Simulation summary

r2SCAN predicts that Y$_3$ONSe$_2$ in C2/m has a largest phonon frequency in the Brillouin zone of 673 cm⁻¹, a maximum ω$_{LO}$(Γ) of 672 cm⁻¹, a phonon band centre of 238 cm⁻¹, a Debye temperature from the first moment of the phonon density of states of 457 K, a largest gap in the phonon spectrum of 61 cm⁻¹ and an E$_{ZPE}$ of 44.3 meV per atom.